At the PBEsol on HSE06 geometries level, C on O's site next to Cl on O's site in monoclinic ZrO2 (P21/c) (charge -2, spin 1/2, on the O site with 4 Zr at a mean 2.21 Å and the O site with 3 Zr at a mean 2.09 Å, about C1 symmetry, nucleus: Zr with 7 O at 2.06 to 2.28 Å, 3.11 Å from the atom with the most spin) (remark: hardly checked against measurements for such a metal; much of the isotropic part may be the PAW potential's error; the isotropic part is numerically unsure by about 3 MHz; the orbital term is left out, and may be large; the isotropic part lacks core polarization) shows a ⁹¹Zr isotropic hyperfine coupling constant of 26.5 MHz.